DFT results

## Zn₃Ag₄MgSr₂ (P4̄m2)
r2SCAN results
bulk modulus: 53 GPa

## CH3EuO7S (P41)
r2SCAN+rVV10 results
effective density of valence states at 300 K: 1.6e+21 per cm³
distance to the next valence band of its spin: 0.00 eV
distance to the valence top of the other spin: 0.15 eV

## Ta₂CrS₆ (C2/m)
r2SCAN+rVV10 results
sizes of spin moments (with spin-orbit coupling, Cr): 3.01 μB

## Y6InGe2Te3 (C2/m)
r2SCAN+rVV10 results
permittivity at 633 nm (ε1): 4.7
permittivity at 633 nm (ε2): 9.4

## TiYGe₃ (P6₃/mmc)
r2SCAN results
unscreened plasma energy of free electrons: 3.06 eV
lowest plasmon: 16.39 eV
sunlight absorbed by an opaque piece: 46 %
daylight through a 10 nm film: 20 %
width of hyperbolic range: 0.00 eV
mean interband ε2 from 800 to 2500 nm: 30

## Sn₂PtBaSi (I4mm)
r2SCAN results
field gradient Vzz (Ba): 5.42 ×10²¹ V/m²
field gradient's asymmetry (Ba): 0.00
quadrupole coupling size (Ba): 30.9 MHz
highest NQR line (Ba): 15.5 MHz
field gradient Vzz (Sn): 19.2 ×10²¹ V/m²
field gradient's asymmetry (Sn): 0.41

## Ba2CuAs2 (C2/m)
r2SCAN+rVV10 results
absorption of a small sphere in water (400 to 700 nm): 12 μm²/μm³
absorption of a small sphere in water (700 to 1350 nm): 2.0 μm²/μm³

## MoCeF₆ (P312)
r2SCAN+U results
net magnetic moment: 0.50 μB per atom

## ordered ZnSe₀.₂₅S₀.₇₅ (P4̄3m)
r2SCAN results
field gradient Vzz (Zn): 0.40 ×10²¹ V/m²
field gradient's asymmetry (Zn): 0.00
quadrupole coupling size (Zn): 1.19 MHz
highest NQR line (Zn): 0.358 MHz
field gradient Vzz (Se): 0.00 ×10²¹ V/m²
field gradient Vzz (S): 1.50 ×10²¹ V/m²

## Sr2SnMoO6 (P21/c)
r2SCAN results
electrons per atom (filled shells, Sn 5s): 0.6
band centre from the valence band top (filled shells, Sn 5s): -9.28 eV
electrons per atom (filled shells, Sn 5p): 0.9
band centre from the valence band top (filled shells, Sn 5p): -6.66 eV
electrons per atom (filled shells, Mo 4d): 3.8
band centre from the valence band top (filled shells, Mo 4d): -4.26 eV

## Sn₂Ni₆Si (P6̄2m)
r2SCAN results
resistivity times mean free path along worst axis: 24.2 ×10⁻¹⁶ Ω m²

## Al₂Pd₈Zr (Immm)
r2SCAN results
resistivity times mean free path along worst axis: 18.7 ×10⁻¹⁶ Ω m²

## Ni₃TiP₄O₁₆ (Pm)
r2SCAN+U results
formation energy: -2.14 eV per atom

## Fe5Ni6Zn (Immm)
r2SCAN results
magnetisation: 1.58 T
spin polarisation at Fermi level: -55 %

## Sc2Ru3Si4 (C2/c)
r2SCAN results
states at the Fermi level: 0.43 per eV per atom

## BiAu₂BaP (P2₁/m)
r2SCAN+rVV10 results
interband ε2 (3 eV): 12
interband ε2 (5 eV): 6.9